First-principles data

When LaScGa2 (P4/mmm) (-0.5% uniaxial strain along [001]) is calculated with HISS, the calculated energy band gap is 0.00 eV. When KH4WNS4 (I-4) is calculated with LDA (remark: without LO-TO splitting), the ω_max(Γ) is 3003 cm-1.